compound; space group; method; remark; result
monoclinic Cu2In; C2/c; r²SCAN; -; "lattice parameter along the a axis 8.103 Å; lattice parameter b 4.821 Å; lattice parameter c 5.452 Å; D_calc 9.056 g cm⁻³; mean nearest-neighbor separation 2.619 Å; conventional unit-cell parameter β 123.6 °"
monoclinic Ge3SSe2Sn2Te2; Cm; GGA-PBEsol; -; "average bond length from Te to its 6 closest atoms 3.009 Å; average bond length from S to its 6 closest atoms 2.862 Å"
tetragonal Ir2MnTa; I-4m2; PET-OMat-S (machine-learned potential); not the ground state; wavenumber of the lowest-lying optical phonon at the Brillouin zone centre (negative if imaginary) 103.5 cm⁻¹
tetragonal Hg4SSe2Te; I-42m; r²SCAN; -; formation energy from the elements -0.23 eV per atom
cubic Ba2O6PdTi; Fm-3m; GGA-PBEsol; doubtful; ε_s 66.2
cubic Hf2IrNi; Fm-3m; PBEsol+DMFT; -; "maximum PM-phase persistent d-shell moment 0.092 μ_B; maximum short-time (τ = 0) d-shell moment 1.016 μ_B; quasi-particle mass in units of the bare band mass 1.106"
monoclinic tin sesquioxide; P21/c; r²SCAN; -; highest Γ-point phonon frequency of the simulation cell 647.7 cm⁻¹
trigonal Ge3PbSiSn7; P3m1; r²SCAN; -; "electronic DOS in a window of about ±0.4 eV centered on the Fermi energy 0.073 states/eV per atom; highest Γ-point phonon frequency of the simulation cell 306.2 cm⁻¹; mixing enthalpy with respect to P3m1 Sn7Ge3Si2 and P3m1 Sn7Ge3Pb2 4.196 meV per atom"